r2SCAN+U run on Ba12Cr9Sb3O34 (R3) (remark: the magnetic order is undecided) finished: magnetic moment per atom = 0.05 μ_B/atom
HSE run on Cs1 F6 Ta1 (#148) finished: calculated bandgap = 8.67 eV